Simulation summary

Crystal	Space group	Case	Functional	Pt-O bond length (most elongated bond of this type) under a shear strain of 0% [Å]	Pt-O bond length (most elongated bond of this type) under a shear strain of 1.4% [Å]	Pt-O bond length (most elongated bond of this type) under a shear strain of 3.5% [Å]	Pt-O bond length (most elongated bond of this type) under a shear strain of 7% [Å]	Pt-O bond length (most elongated bond of this type) under a shear strain of 10.5% [Å]	Pt-O bond length (most elongated bond of this type) under a shear strain of 14% [Å]
PtCoO₂	#166	delafossite structure, in shear on (0001) along [01-10], other stresses relaxed	DFT-r2SCAN	1.999	1.999	2.000	2.002	2.007	2.013